Formula & Symmetry & System & Functional & Result & experiment \\
\hline
tetragonal TiGeSb & P4/nmm & - & DFT-PBEsol & electron-phonon resistivity at 300 K 21.2 uOhm cm & - \\
orthorhombic K$_2$Te$_3$ & Immm & - & DFT-HSE06 & computed E$_g$ (direct) 1.32 eV & - \\
Pb2ScTaO6 & R3 & - & DFT-r2SCAN & E$_{form}$ -2.60 eV per atom & - \\
CaB2O4 & Pbcn & - & r2SCAN+rVV10 & computed bandgap 5.97 eV & - \\
Ni2BeZn & P4/mmm & - & DFT-r2SCAN & total magnetic moment per atom 0.00 Bohr magnetons per atom & - \\
PdHfSe2S2 & P-3m1 & temperature: 300 & r2SCAN+rVV10 & lattice thermal conductivity along the most conductive direction at 300 K (dispersion-corrected r2SCAN) 29.3 W m⁻¹ K⁻¹; κ$_{lat}$ anisotropy (most conductive over least conductive direction) at T = 300 K in r2SCAN with a dispersion correction 20.1; κ$_L$ (avg., isotopically pure, 300 K, r2SCAN-BTE) 21.14 W m⁻¹ K⁻¹; mean fractional phonon linewidth ⟨Γ/ω⟩ at T = 300 K from vdW-corrected r²SCAN 1.2 %; Γ$_{4ph}$/Γ$_{total}$ of heat-carrying phonons at 300 K (r2SCAN, BTE) 7 %; thermal-conductivity-weighted median phonon mean free path at 300 K from r2SCAN BTE calculations 80.5 nm & - \\
tetragonal LiMgCdIn & I4/mmm & - & DFT-r2SCAN & total solar absorptance of a smooth, flat surface 15 %; localized surface plasmon resonance quality factor −ε$_1$/ε$_2$ at 250 nm 2.53; reflectance at 250 nm 75 %; T$_{vis}$ (daylight, 10 nm thick film) 26 % & - \\
hexagonal Lu$_2$BiAs & P6$_3$/mmc & - & DFT-r2SCAN & r2SCAN resistivity of a square wire of width 8 nm at 300 K 68.4 uOhm cm & - \\
rhombohedral MoTe$_2$ & R3m & - & DFT-r2SCAN & electron effective mass 0.47 m_e & - \\
orthorhombic SiPCl & Pmn2$_1$ & - & r2SCAN+rVV10 & total magnetic moment per atom 0.00 Bohr magnetons per atom & - \\
rhombohedral CaC$_2$O$_2$N$_2$ & R3c & - & DFT-HSE06 & computed bandgap 5.42 eV & - \\
rhombohedral Li$_3$AlGe & R3m & wavelength: 200, thickness: 10 & DFT-r2SCAN & lowest of the three principal plasma energies 2.90 eV; reflectance at 200 nm 67 %; localized surface plasmon resonance quality factor −ε$_1$/ε$_2$ at 200 nm 1.68; CIE L* 77; a* value -2; b* component in CIE L*a*b* color space -2 & - \\
orthorhombic MgNiGa & Imma & - & DFT-r2SCAN & volume 14.4 A^3/atom & - \\
orthorhombic Cs$_2$InBiH$_2$ & Imm2 & - & DFT-r2SCAN & computed E$_g$ (direct) 1.52 eV & - \\
hexagonal KBH$_4$ & P6$_3$mc & - & DFT-r2SCAN & maximum thickness-mode coupling k_t² for longitudinal bulk acoustic waves 15.1 %; maximum longitudinal piezoelectric strain coefficient 33.7 pC/N; maximum longitudinal piezoelectric constant e$_{33}$ 0.34 C/m2; maximum effective transverse piezoelectric coefficient e$_{31}$,f 0.31 C/m2; largest g$_{33}$ over all crystal orientations 659.0 mV m/N; max. harvester FoM e$_{31}$,f²/ε 2.3 GPa & - \\
tetragonal BaRu$_2$P$_2$ & I4/mmm & - & DFT-PBEsol & ρ$_{el}$-ph (T = 300 K, lowest-resistivity direction) 18.23 uOhm cm; ratio of the largest to the smallest principal resistivity 1.28; phonon-limited electrical resistivity at 77 K from the Ziman formula 2.71 uOhm cm; phonon-limited TCR at 300 K 0.39 % per K; electron momentum relaxation time at 300 K (Drude model) 21.8 fs; DFT-PBEsol intraband plasma frequency 3.38 eV & - \\
rhombohedral Sr$_2$Cd$_3$O$_5$ & R3m & - & GLLB-SC & computed difference between the direct and fundamental band gaps (GLLB-SC) 0.03 eV & - \\
orthorhombic GeCl$_2$ & Pnma & - & r2SCAN+rVV10 & maximum zone-center phonon frequency without the nonanalytic correction 321 cm-1; position of the strongest Raman peak between 120 and 400 cm⁻¹ 273 cm-1; differential Raman cross-section per unit volume of the most intense peak between 120 and 400 cm⁻¹ 584.2 10⁻⁹ per cm and steradian; total Raman scattering efficiency in the 120–400 cm⁻¹ range (excluding LO modes) 1288.5 10⁻⁹ per cm and steradian; fraction of the full spectrum's integrated Raman intensity due to the strongest line from 120 to 400 cm⁻¹ 32 % & - \\
monoclinic AgPb$_2$InS$_4$ & C2/m & - & r2SCAN+rVV10 & volume 22.9 A^3/atom & - \\
rhombohedral KIrSnH$_6$ & R3m & - & DFT-r2SCAN & computed bandgap 1.92 eV & - \\
tetragonal CsCd$_4$As$_2$I$_3$ & P4$_2$/mmc & - & r2SCAN+rVV10 & density 5.20 g cm⁻³; energy relative to competing phases 28 meV/atom; cohesive energy per atom 2.29 eV per atom & - \\
ScHf2Sb & I-4 & - & DFT-r2SCAN & E$_{form}$ -0.53 eV per atom & - \\
orthorhombic Cs$_2$Te$_3$ & Cmc2$_1$ & - & r2SCAN with spin-orbit coupling & r²SCAN single-axis weight of the spin polarisation at the bottom of the conduction band 95 %; CBM spin splitting (r2SCAN) 1 meV; spin splitting at the top of the valence band with the r2SCAN meta-GGA 37 meV; CBM Rashba splitting parameter calculated with r²SCAN 0.11 eV Å; valley splitting Δ$_v$ of the valence band edge at the r²SCAN level 37 meV & - \\
cubic MgIrPt$_6$ & Fm$\bar{3}$m & - & DFT-r2SCAN & total solar absorptance of a smooth, flat surface 21 %; localized surface plasmon resonance quality factor −ε$_1$/ε$_2$ at 633 nm 1.19; reflectance at 633 nm 78 %; T$_{vis}$ (daylight, 10 nm thick film) 21 %; reflectivity difference ΔR between polarisations at λ = 633 nm 0 points; plasma frequency anisotropy ω$_p$,mid/ω$_p$,max along the principal axes 1 & - \\
ε-Ti$_2$N & P4$_2$/mnm & - & DFT-PBEsol & electron-phonon resistivity at 300 K 20.4 uOhm cm & - \\
rock-salt AgI & - & - & r2SCAN+rVV10 & electron effective mass for density of states calculations 0.60 m_e; minimum directional electron effective mass 0.28 m_e; heaviest principal electron mass 0.28 m_e; energy separation to the next conduction band at the CBM 4.73 eV; m*$_{DOS}$,h 4.68 m_e; lowest hole effective mass in any crystal direction 0.50 m_e & AgI (phase not stated): electron mass 0.53 m_e (weighted average over directions) \\
hexagonal NaCuSe & P6$_3$/mmc & - & r2SCAN+rVV10 & density 4.71 g cm⁻³; energy relative to competing phases 30 meV/atom; cohesive energy per atom 3.37 eV per atom & - \\
tetragonal BaMg$_4$Ge$_3$ & P4/mmm & - & DFT-r2SCAN & volume 23.4 A^3/atom & - \\
cubic CaYCdIn & F$\bar{4}$3m & - & DFT-r2SCAN & density 5.49 g cm⁻³; energy relative to competing phases -2 meV/atom; cohesive energy per atom 2.93 eV per atom; total DOS at the Fermi energy 0.43 per eV per atom & - \\
monoclinic GaSeBr & P2$_1$/c & - & rev-vdW-DF2 & E$_{form}$ -0.69 eV per atom & - \\
filled skutterudite BaIr$_4$As$_{12}$ & - & - & a learned potential, quasi-harmonic to first order, on a structure that the potential relaxed and DFT didn't & direction-averaged linear CTE at 300 K (MLIP) 6.6 10⁻⁶/K; mean linear thermal expansion coefficient from 300 to 1000 K predicted by a machine-learning potential 6.9 10⁻⁶/K; Grüneisen parameter γ at 300 K (MLIP) 1.29; constant-volume temperature derivative of pressure at 300 K from a machine-learned force field 2.69 MPa/K; MLIP-predicted coefficient of thermal expansion α$_a$ at 300 K 6.6 10⁻⁶/K; linear thermal expansivity parallel to b at T = 300 K (machine-learned force field) 6.6 10⁻⁶/K & - \\
orthorhombic Ca$_3$P & Pnma & - & r2SCAN, from the Fermi surface & directionally averaged Drude plasma energy 1.03 eV & - \\